{"compound": "Ba2CuWO6(112) slab", "space_group": "I4/mmm", "system": "half a plane of O termination above O and Ba2CuWO2", "method": "r2SCAN meta-GGA", "outward relaxation of surface O atoms relative to the slab center [Å]": -0.12}
{"compound": "Tl2MnF5·H2O(010) slab", "space_group": "Cmcm", "system": "O termination above 2 H, 2 F, 2 Tl and Mn2F6", "method": "r2SCAN+U+rVV10", "outward relaxation of surface O atoms relative to the slab center [Å]": -0.15}
{"compound": "C10H12FeN6O2PdS4", "space_group": "P-1", "system": "(011) surface, ending in C over H", "method": "r2SCAN+rVV10", "outward relaxation of surface C atoms relative to the slab center [Å]": -1.00}
{"compound": "Ba3Bi2Se6(001) slab", "space_group": "C2/m", "system": "half a plane of Se termination above Bi", "method": "r2SCAN+rVV10", "outward relaxation of surface Se atoms relative to the slab center [Å]": -0.03}